Simulation summary

SrCdB₂O₅ in C2/c, T = 600 K; r2SCAN; upper cut-off frequency enclosing 50% of the integrated spectral thermal conductivity κ(ω) for 100 nm grains: 49 cm⁻¹; upper cut-off frequency enclosing 90% of the integrated spectral thermal conductivity κ(ω) for 100 nm grains: 152 cm⁻¹
Sr₄PtTi₃O₁₂ in P4/m, T = 300 K; r2SCAN; upper cut-off frequency enclosing 50% of the integrated spectral thermal conductivity κ(ω) for 100 nm grains: 160 cm⁻¹; upper cut-off frequency enclosing 90% of the integrated spectral thermal conductivity κ(ω) for 100 nm grains: 352 cm⁻¹
KScH₂As₂O₈ in C2/c, T = 300 K; r2SCAN; upper cut-off frequency enclosing 50% of the integrated spectral thermal conductivity κ(ω) for 100 nm grains: 86 cm⁻¹; upper cut-off frequency enclosing 90% of the integrated spectral thermal conductivity κ(ω) for 100 nm grains: 351 cm⁻¹
spinel CuFeCr₄S₈, T = 600 K; r2SCAN; upper cut-off frequency enclosing 50% of the integrated spectral thermal conductivity κ(ω) for 100 nm grains: 75 cm⁻¹; upper cut-off frequency enclosing 90% of the integrated spectral thermal conductivity κ(ω) for 100 nm grains: 167 cm⁻¹
LiMnSb in P4/nmm, T = 300 K; r2SCAN; upper cut-off frequency enclosing 50% of the integrated spectral thermal conductivity κ(ω) for 100 nm grains: 60 cm⁻¹; upper cut-off frequency enclosing 90% of the integrated spectral thermal conductivity κ(ω) for 100 nm grains: 154 cm⁻¹
M-fergusonite SmNbO₄, T = 600 K; r2SCAN; upper cut-off frequency enclosing 50% of the integrated spectral thermal conductivity κ(ω) for 100 nm grains: 84 cm⁻¹; upper cut-off frequency enclosing 90% of the integrated spectral thermal conductivity κ(ω) for 100 nm grains: 414 cm⁻¹
La₂MoSiO₈ in P2₁/c, T = 600 K; r2SCAN; upper cut-off frequency enclosing 50% of the integrated spectral thermal conductivity κ(ω) for 100 nm grains: 56 cm⁻¹; upper cut-off frequency enclosing 90% of the integrated spectral thermal conductivity κ(ω) for 100 nm grains: 384 cm⁻¹
FeGaRuO6 in P-31c, at 600 K; r²SCAN+U; upper cut-off frequency enclosing 50% of the integrated spectral thermal conductivity κ(ω) for 100 nm grains: 83 cm⁻¹; upper cut-off frequency enclosing 90% of the integrated spectral thermal conductivity κ(ω) for 100 nm grains: 210 cm⁻¹